| formula | space group | case | method | remark | result |
|---|---|---|---|---|---|
| h-boron nitride | P6₃/mmc | iron at the boron position | r2SCAN+rVV10 | - | Bader charge of the Fe atom in charge state 0 1.50 e; Bader charge of the Fe atom in charge state -1 1.22 e; Bader charge of the Fe atom in charge state -2 1.00 e |
| B3-type GaN with cation-site occupancies of 4.17% Mg and 4.17% Hf | - | σ = 0, single SQS configuration, Ga₄₄Mg₂Hf₂N₄₈ | r2SCAN+rVV10 | - | mean atomic charge of Ga from Bader analysis 1.65 e; mean atomic charge of Hf from Bader analysis 2.32 e; mean atomic charge of Mg from Bader analysis 1.69 e; mean atomic charge of N from Bader analysis -1.68 e |
| gas-phase electron-impact dissociative ionization RuO₂Br₂ + e⁻ → O⁺ + RuOBr₂ + 2e⁻ | - | - | ωB97M-V//ωB97X-D3(BJ) | not checked against measurements; a ground state's spin is unsure | thermodynamic threshold energy at 0 K 17.31 eV |
| Si substituting for Co at the coincidence interface of Si-terminated CoSi2(111) with two sheets of graphene | - | most stable site, one antisite atom per 1.10 nm², matched at 3:7 surface cells, rotated by 10.9°, graphene strained by 0.1% and 0.1% | r2SCAN+rVV10 | an idealized interface, with no sites tried inside the graphene | nearest-neighbour Si-Si distance of the antisite atom 2.39 Å; q_Bader(Si antisite) -0.44 e; volume of the Voronoi polyhedron around the Si antisite atom 16.3 Å3 |
| a-Si₃N₄ with 4.3 NH₂/nm² and 4.3 NH/nm² | - | reaction [C5H8O2]H* + RuO4 → [C5H8O2]ORuO2(OH)* at a full inhibitor layer of pivalic acid (bound by tBuCOOH + NH2* → C5H9O2* + NH3; 3.4 per nm²), less one molecule per cell,, 1.16 nm² periodic slab, gas held at 10 Pa | transition-state theory on rev-vdW-DF2//r2SCAN+rVV10 | not checked against measurements; an unconfirmed saddle; its edge-sharing tetrahedra may be unusually reactive; one patch of a glass that a learned potential made; the slab has a lower form; with estimated vibrations | Arrhenius parameter Ea for the rate constant from the adsorbed state at 250 °C 1.12 eV; log10(k/s⁻¹) from the adsorbed state at 250 °C 1.0; log10 kr (reverse reaction, kr in s⁻¹) at 250 °C -2.4; base-10 logarithm of the reactive sticking coefficient, 250 °C -9.8 |
| C at the Σ9 (221)[1-10] symmetric tilt grain boundary in fcc Ir | - | interstitial occupancy, solute areal density of 2.25×10¹⁴ cm⁻² | PBEsol + Landauer transport | the same calculation in r2SCAN missed its lab check on pure metals' clean boundaries; may not be converged | change in specific resistance relative to the clean grain boundary 0.071 fΩ m²; resistance-area product 0.681 fΩ m²; average reflection probability R 57.4 %; ballistic Landauer conductance per unit area 0.8425 ×10¹⁵ S/m² |
| OH-terminated amorphous TiO₂ (4.1 OH nm⁻²) | - | reaction O-H* + HfCl4 → O-HfCl3* + HCl at a full inhibitor layer of butylphosphonic acid (bound by BuPO3H2 + OH* → PC4H10O3* + H2O; 3.4 per nm²), less one molecule per cell,, 1.46 nm² periodic slab, gas held at 10 Pa | transition-state theory on HSE06-D3(BJ)//r2SCAN+rVV10 | not checked against measurements; from a constrained structure, not a true saddle; one patch of a glass that a learned potential made; the products lie above the transition state; the reference layer relaxed to a lower form; with estimated vibrations | log10(k/s⁻¹) from the adsorbed state at 250 °C -5.3 |
| ordered Hf₀.₅Zr₀.₅O₂ | P-1 | interstitial iron atom, alloy with ordered site occupancies | DD-RSH-CAM | a lower state may be missing; less sure for a partly filled d or f shell; this method missed its lab check | (+1/0) CTL above the VBM 5.52 eV; (+1/0) CTL below the CBM 1.00 eV; (0/-2) CTL above the VBM 6.11 eV; (0/-2) CTL below the CBM 0.41 eV |
| gas-phase ligand-exchange reaction WOCl₄ + BH₃ → WH(O)Cl₃ + BH₂Cl | - | - | CCSD(T)//ωB97X-D3(BJ) | not checked against measurements | enthalpy change from reactants to products at 298 K -22.2 kJ/mol |
| a-InGaZnO (In:Ga:Zn = 1:1:2) | - | O atom (neighbours Ga at 1.86 Å (which has 4 O), Zn at 1.96 Å (4 O), In at 2.15 Å (3 O); 4.35 Å from the defect) at an O vacancy holding one H (charge 0; as H on metal; the missing O was bonded to 1 In, 1 Ga and 2 Zn; nearest metals Ga at 1.8 Å, Zn at 2.3 Å, In at 2.5 Å, Zn at 2.5 Å and Ga at 3.4 Å) | LAK on r2SCAN geometries | not checked against measurements; a learned potential made the glass; this form is never the stable one in HSE06 | isotropic ¹⁷O hyperfine constant a_iso -47.9 MHz; principal value of A(¹⁷O) with the smallest magnitude -36.4 MHz; principal ¹⁷O hyperfine coupling constant of intermediate magnitude -36.9 MHz; principal ¹⁷O hyperfine coupling constant of largest magnitude -70.6 MHz |
| bare Ge(100) in the p(2×2) buckled-dimer reconstruction | - | PH3 adsorbed, lateral cell area: 1.28 nm² | rev-vdW-DF2//r2SCAN+rVV10 | this method missed its lab check on desorption | E_ads of the molecule (negative = bound) -0.82 eV |
| wurtzite-type ZnO | - | (0001) thin film under +3% biaxial strain | GGA-PBEsol | not checked against measurements | ε⊥^S (static, E ⊥ c) 10.77; ε∥(0) for E ∥ c at fixed strain 11.67 |